First-principles data

Calculations on S on a lattice site adjacent to a lattice vacancy (S_C–V_C) in diamond (C) (defect charge -1, electron spin 1/2, symmetry close to trigonal D_3d) with PBEsol on HSE06 geometries yield a net spin on all the C atoms of 0.83 electrons and a net spin on all the S atoms of 0.17 electrons. With r2SCAN on HSE06 geometries, we obtain for Pt on Si's site in 3C-SiC in F-43m (3C polytype, charge +1, spin 1/2, about C1 symmetry) a net spin on all the C atoms of 0.58 electrons, a net spin on all the Pt atoms of 0.27 electrons and a net spin on all the Si atoms of 0.15 electrons. With r2SCAN on HSE06 geometries, we obtain for a substitutional C impurity at the O site adjacent to a substitutional Mg impurity at the Hf site (C_O–Mg_Hf) in monoclinic HfO2 in P2_1/c (net charge -1, electron spin 1/2, host O site with 3 bonds to Hf averaging 2.08 Å, symmetry close to C1) (remark: this charge is never the stable one) a net spin on all the C atoms of 0.65 electrons, a net spin on all the Hf atoms of 0.10 electrons, a net spin on all the Mg atoms of 0.01 electrons and a net spin on all the O atoms of 0.25 electrons. With DD-PBE0 on HSE06 geometries, we obtain for a substitutional C impurity at the O site adjacent to a substitutional Ti impurity at the Ga site (C_O–Ti_Ga) in β-Ga2O3 (0 charge state, total spin 1/2, 6-fold coordinated Ga site (mean Ga–O distance 2.00 Å) and 3-fold coordinated O site (mean O–Ga distance 1.87 Å), approximate point group Cs) (remark: this charge is never the stable one) a net spin on all the C atoms of 0.70 electrons, a net spin on all the Ga atoms of 0.01 electrons, a net spin on all the O atoms of 0.17 electrons and a net spin on all the Ti atoms of 0.12 electrons.